Calculated properties

orthorhombic SiGe (Pmna), (001) biaxial strain, ε_∥ = -3%, ε_⊥ = 0 | HSE06 | calculated minimum direct energy gap 1.177 eV
tetragonal perovskite PbTiO₃, uniaxially strained by -2.25% along [001], zero transverse strain | PBE0 | calculated minimum direct energy gap 4.624 eV
Mg3CdZn4O8 (Pm), +1.5% shear strain between [001] and [010] | r2SCAN+D3(BJ) | calculated minimum direct energy gap 1.674 eV
orthorhombic Sr₂BiTaO₆ (Amm2) | PBE | calculated minimum direct energy gap 1.672 eV